At the r²SCAN on r²SCAN+rVV10 geometries level, a Cl atom (bonded to Si, and to Ir of the surface) of intact adsorbed SiMe3Cl on bare (111)-oriented iridium surface (adsorbate coverage of 0.98 per nm²) (remark: at best metastable, as a reacted form is lower) shows a Cl Bader charge (ground state) of -0.69 e, a final-state partial charge on Cl from Bader analysis, including the charge of the core hole of -0.09 e and an increase in the adsorbate's Bader electron population with the core hole (an overestimate of the charge transfer) of 0.35.

At the r²SCAN on r²SCAN+rVV10 geometries level, a Cl atom (bonded to Ru of the surface; one of 3 alike) of reacted SnCl4 (split into Cl3Sn (on O and Ru) and Cl (on Ru)) on (2×2)-O_hcp/Ru(0001) at θ_O = 0.25 (adsorbate coverage of 0.99 per nm²) (remark: other products may be lower) shows a Cl Bader charge (ground state) of -0.58 e, a final-state partial charge on Cl from Bader analysis, including the charge of the core hole of -0.02 e and an increase in the adsorbate's Bader electron population with the core hole (an overestimate of the charge transfer) of 0.54.

According to r²SCAN on r²SCAN+rVV10 geometries, a Cl atom (in Cl2Hf; bonded to Hf) of reacted HfCl4 (split into Cl2Hf (on N and Si) and 2 × Cl (on Si)) on clean (101̄0) surface of β-Si₃N₄ (adsorbate coverage of 0.76 per nm²) (remark: other products may be lower) has a Cl Bader charge (ground state) of -0.61 e, a final-state partial charge on Cl from Bader analysis, including the charge of the core hole of 0.10 e and an increase in the adsorbate's Bader electron population with the core hole (an overestimate of the charge transfer) of 0.34.

According to r²SCAN on r²SCAN+rVV10 geometries, a Cl atom (in Cl3H2HfO3Zr; bonded to Zr; accepting an H bond from O; one of 3 alike) of the adsorbed product of the step Hf-O-H* + ZrCl4 → Hf-O-ZrCl3* + HCl (earlier: HfCl4 binds at O-H and loses Cl as HCl, then H2O replaces the grafted group's Cl with OH, releasing HCl (three times)) on hydroxylated α-cristobalite SiO₂(101) (single silanols, 4.9 OH/nm²) (adsorbate coverage of 0.61 per nm²) (remark: the product may have lower forms) has a Cl Bader charge (ground state) of -0.66 e, a final-state partial charge on Cl from Bader analysis, including the charge of the core hole of 0.07 e, an increase in the adsorbate's Bader electron population with the core hole (an overestimate of the charge transfer) of 0.08 and a spread of the Cl 2p3/2 initial-state shifts across like atoms (highest minus lowest) of 0.22 eV.

At the r²SCAN on r²SCAN+rVV10 geometries level, a Cl atom (bonded to B, and to Al of the surface; one of 2 alike) of intact adsorbed BCl3 on Al₂O₃(0001) (α phase, clean surface) (adsorbate coverage of 0.73 per nm²) (remark: at best metastable, as a reacted form is lower; a bond of the surface opens) shows a Cl Bader charge (ground state) of -0.73 e, a final-state partial charge on Cl from Bader analysis, including the charge of the core hole of 0.00 e, an increase in the adsorbate's Bader electron population with the core hole (an overestimate of the charge transfer) of 0.17 and a spread of the Cl 2p3/2 initial-state shifts across like atoms (highest minus lowest) of 0.12 eV.

According to r²SCAN on r²SCAN+rVV10 geometries, a Cl atom (bonded to 3 Cu of the surface) of reacted MoOCl4 (split into Cl3MoO (on Cu) and Cl (on Cu)) on bare (111)-oriented copper surface (adsorbate coverage of 1.14 per nm²) (remark: other products may be lower) has a Cl Bader charge (ground state) of -0.53 e, a final-state partial charge on Cl from Bader analysis, including the charge of the core hole of -0.02 e and an increase in the adsorbate's Bader electron population with the core hole (an overestimate of the charge transfer) of 0.60.

At the r²SCAN on r²SCAN+rVV10 geometries level, a Cl atom (bonded to Ta) of intact adsorbed TaCl5 on bare (111)-oriented rhodium surface (adsorbate coverage of 1.01 per nm²) (remark: a charge-transfer final state, so the main line may lie higher) shows a final-state partial charge on Cl from Bader analysis, including the charge of the core hole of 0.03 e and an increase in the adsorbate's Bader electron population with the core hole (an overestimate of the charge transfer) of 0.85.

At the r²SCAN on r²SCAN+rVV10 geometries level, a Cl atom (in ClF, which has no bond to the surface; bonded to F) of reacted ClF3 (split into ClF (with no bond to the surface) and 2 × F (on Si)) on fully H-covered Si(111) (one terminal H per top Si) (adsorbate coverage of 0.87 per nm²) (remark: other products may be lower; less sure, as electrons probably drifted into a level that the hole pulls down; a charge-transfer final state, so the main line may lie higher) shows a final-state partial charge on Cl from Bader analysis, including the charge of the core hole of 0.52 e and an increase in the adsorbate's Bader electron population with the core hole (an overestimate of the charge transfer) of 0.76.

According to r²SCAN on r²SCAN+rVV10 geometries, a Cl atom (bonded to Si of the surface) of reacted GaCl3 (split into Cl2Ga (on Ni and Si) and Cl (on Si)) on pristine NiSi(010) in the Pnma setting with b as the smallest lattice parameter (adsorbate coverage of 0.89 per nm²) (remark: the thin slab distorts; the surface is metastable, as it has a lower form; other products may be lower) has a Cl Bader charge (ground state) of -0.75 e, a final-state partial charge on Cl from Bader analysis, including the charge of the core hole of -0.07 e and an increase in the adsorbate's Bader electron population with the core hole (an overestimate of the charge transfer) of 0.41.

At the r²SCAN on r²SCAN+rVV10 geometries level, a Cl atom (in Cl3Ti; bonded to Ti, and to Ga of the surface) of the adsorbed product of the step O-H* + TiCl4 → O-TiCl3* + HCl on amorphous InGaZnO₄ surface at a coverage of 6.9 OH per nm² (adsorbate coverage of 0.86 per nm²) (remark: one small patch, and a learned potential made the glass; the surface is metastable, as it has a lower form; the product may have lower forms) shows a Cl Bader charge (ground state) of -0.61 e, a final-state partial charge on Cl from Bader analysis, including the charge of the core hole of 0.06 e and an increase in the adsorbate's Bader electron population with the core hole (an overestimate of the charge transfer) of 0.24.

At the r²SCAN on r²SCAN+rVV10 geometries level, a Cl atom (bonded to Al, and to Mo of the surface) of intact adsorbed AlCl3 on bare (110)-oriented molybdenum surface (adsorbate coverage of 0.89 per nm²) (remark: at best metastable, as a reacted form is lower) shows a Cl Bader charge (ground state) of -0.77 e, a final-state partial charge on Cl from Bader analysis, including the charge of the core hole of -0.12 e and an increase in the adsorbate's Bader electron population with the core hole (an overestimate of the charge transfer) of 0.69.